DFT results

formula  space group  case  functional  remark  result
rhombohedral Hf-Zr-Ni-Ga compound HfZrNiGa3  R3m  -  WC  doubtful: it includes the strain energy of another functional's geometry  mixing energy relative to Hf2NiGa3 and Zr2NiGa3 in the R-3m structure 0.833 meV/atom
ScGa2AlN4  P-42m  -2.4% biaxial strain in the (100) plane, other dimensions held  PET-OMat-S (machine-learned potential)  -  elastic strain energy 16.10 meV/atom; mean in-plane stress σ_∥ (positive = tensile) -9.276 GPa
MgZrMn4  F-43m  -  PBEsol  -  minimum optical phonon frequency ω_min at the Γ point (imaginary modes negative) 132.8 cm⁻¹
monoclinic AlB5Sb5As  Pm  -  PET-OMat-S (machine-learned potential)  -  formation energy per atom 0.31 eV/atom